Calculated properties

formula & symmetry & system & method & density-of-states mass of the electrons in HSE06 [mₑ] \\
\hline
In₂SrP₂ & No. 194 & - & HSE06 with spin-orbit coupling where it matters, at 300 K & 0.11 \\
AlGeTe₃ & No. 162 & - & HSE06 with spin-orbit coupling where it matters, at 300 K & 0.49 \\
Pb₅Te₄Se & No. 139 & - & HSE06 with spin-orbit coupling where it matters, at 300 K & 0.14 \\
ZnGaPS & R3m & - & HSE06 with spin-orbit coupling where it matters, at 300 K & 0.81 \\
In₃AsP₂ & No. 9 & - & HSE06 with spin-orbit coupling where it matters, at 300 K & 0.07 \\
alpha-GaO(OH) & Pnma & - & HSE06 with spin-orbit coupling where it matters, at 300 K & 0.32 \\
Ga₄HgSb₄Te & No. 160 & - & HSE06 with spin-orbit coupling where it matters, at 300 K & 0.03 \\
SrP3 & C2/m & - & HSE06 with spin-orbit coupling where it matters, at 300 K & 0.55 \\
beta-K2SO4-type barium orthosilicate & - & - & HSE06 with spin-orbit coupling where it matters, at 300 K & 0.73 \\
Zn₈TeSe₇ & No. 115 & carriers: electrons & HSE06 with spin-orbit coupling where it matters, at 300 K & 0.14 \\